Computed values

Al2 Ca2 S5 [No. 46]
functional: PBEsol
θ_D from elastic constants: 396.8 K

Mg1 S1 [No. 216]
functional: PET-OMAD-S (machine-learned potential)
θ_D from elastic constants: 346.8 K

N2 Ta1 Y1 [No. 166]
functional: HSE06
θ_D from elastic constants: 565.8 K

InAl4N5 [I-4]
functional: r2SCAN
θ_D from elastic constants: 756.8 K

Ca5 O1 Sb2 Te1 [No. 123]
functional: HSE06
θ_D from elastic constants: 306.4 K

Ca1 S2 Y1 [No. 123]
functional: r2SCAN
θ_D from elastic constants: 449.8 K

ordered GaP0.4As0.6 [No. 5]
functional: SevenNet-0 (machine-learned potential)
θ_D from elastic constants: 297.5 K

Ga1 Ir1 Ru1 V1 [No. 216]
functional: PBEsol
θ_D from elastic constants: 341.5 K

ordered PbSnSe1.5Te0.5 [No. 8]
functional: MACE-MPA-0 (machine-learned potential)
θ_D from elastic constants: 148.6 K

Al1 Nb1 Ti1 W1 [No. 99]
functional: PBEsol
θ_D from elastic constants: 381.7 K

MgBiS2I [C2/m]
functional: PET-MAD-S 1.6 (machine-learned potential)
θ_D from elastic constants: 227.5 K

C1 Sc1 Y1 [No. 10]
functional: HSE06
θ_D from elastic constants: 391.7 K

As1 Cd1 Sb1 [No. 156]
functional: PBEsol
θ_D from elastic constants: 210.2 K

V2GaC [R-3m]
functional: PBEsol
θ_D from elastic constants: 565.2 K

NbIrCoAl [F-43m]
functional: PBEsol
θ_D from elastic constants: 379.6 K

Sr2HfTe4 [Pbam]
functional: PBEsol
θ_D from elastic constants: 179.8 K

Cl3 F1 P1 Rb1 [No. 1]
functional: HSE06
θ_D from elastic constants: 92.30 K

ordered Cs0.5Rb0.5CaP [No. 99]
functional: PBEsol
θ_D from elastic constants: 205.4 K

Cu2 Nb1 [No. 139]
functional: PBEsol
θ_D from elastic constants: 364.3 K

ordered In0.5Ga0.5Ni [No. 123]
functional: HSE06
θ_D from elastic constants: 341.1 K

NbB [Pnma]
functional: PBEsol
θ_D from elastic constants: 769.8 K
experiment: NbB (Cmcm): Debye temperature 566 K (0 K)

CSi2 [I-4m2]
functional: r2SCAN
θ_D from elastic constants: 834.5 K

Ge1 O4 Pb1 Zn1 [No. 26]
functional: PBEsol
θ_D from elastic constants: 301.5 K

Zr2MoTiSi4 [Pm]
functional: PBEsol
θ_D from elastic constants: 534.0 K

Cd5 Se2 Te4 Zn1 [No. 8]
functional: Stillinger-Weber (force field)
θ_D from elastic constants: 212.1 K

Ca3SiF2 [Cmcm]
functional: PBE0
θ_D from elastic constants: 403.9 K

CuInSiGeO6 [R3]
functional: SevenNet-0 (machine-learned potential)
θ_D from elastic constants: 552.6 K

Au1 Pt2 Ru1 [No. 123]
functional: PBEsol
θ_D from elastic constants: 291.5 K

Bi1 Nb1 O4 [No. 15]
functional: LC-ωPBE
θ_D from elastic constants: 354.3 K

F7 Rb1 Sc2 [No. 65]
functional: PBEsol
θ_D from elastic constants: 459.6 K

C1 N1 Nb1 Ti1 [No. 51]
functional: PBEsol
θ_D from elastic constants: 722.9 K

Cu3 Ti1 [No. 123]
functional: BEEF-vdW
θ_D from elastic constants: 306.6 K